[r2SCAN+rVV10] a-SiO2 terminated by OH at an areal density of 4.1 nm⁻², band of the symmetric C-H stretch of CH2 bonded to C and Si (one mode per cell) at the reacting site after the step O-H* + O-Si(nPr)Cl2* → (O)2Si(nPr)Cl* + HCl (earlier: Si(nPr)Cl3 binds at O-H and loses Cl as HCl), lateral cell size 1.5 nm² (remark: one small patch, and a learned potential made the glass; the product may have lower forms): mean bond distance of the stretching bonds = 1.098 Å, Cartesian force constant of the bonded pair projected onto the bond axis = 28.9 eV/Å²